| compound | space group | case | functional | remark | result | experimental value |
|---|---|---|---|---|---|---|
| BaMg2AuAg | #42 | - | rVV10 | - | average volume per atom 26.4 Å³ per atom | - |
| CaAgZn2 | #160 | - | PET-MAD-S 1.6 (machine-learned potential) | - | G_H 21.15 GPa; aggregate Young's modulus Y (VRH) 54.26 GPa; elastic stiffness c11 100.7 GPa; elastic stiffness c12 37.46 GPa; elastic stiffness c13 22.19 GPa; elastic stiffness c33 45.55 GPa | - |
| MgRu2ZnGa2 | #164 | - | PET-MAD-S 1.6 (machine-learned potential) | - | minimum optical phonon frequency ω_min at the Γ point (imaginary modes negative) 110.3 1/cm | - |
| TiPtGe | P63/mmc | - | LDA | - | average volume per atom 14.9 Å³ per atom | - |
| Li2CdCl2Br2 | #65 | - | MS1 | doubtful | directionally averaged hole effective mass (harmonic mean) 0.842 m_e | - |
| Ca3PbS4 | #123 | at 8 GPa | PBEsol | doubtful | static ε_r 18.0 | - |
| ordered Mg0.5Hg0.5O | #166 | at 8 GPa | optB88-vdW | - | average volume per atom 12.8 Å³ per atom | - |
| KSrHf2O6 | #123 | - | OFR2 | - | average volume per atom 13.9 Å³ per atom | - |
| Lu2Cu2S2TeSe | #8 | - | PBEsol | doubtful | mean high-frequency relative permittivity 10.55; static refractive index n(0) averaged over directions 3.248 | - |
| Al5P2AsSb2 | #160 | - | HSE06 | - | computed lowest direct bandgap 1.166 eV; directionally averaged hole effective mass (harmonic mean) 0.292 m_e | - |
| zinc sulfide | #156 | shear strain of +5.4% between the [0001] and [1-100] directions | PBEsol | - | minimum optical phonon frequency ω_min at the Γ point (imaginary modes negative) 32.42 1/cm; mean high-frequency relative permittivity 6.082; static refractive index n(0) averaged over directions 2.466 | unstrained ZnS (phase not stated): electronic permittivity 5.07 (square of refractive index, labelled sodium D line), refractive index 2.37 (single value) |
| YWO4 | #65 | - | HSE06 | without LO-TO splitting | highest Γ-point phonon frequency 833 1/cm | - |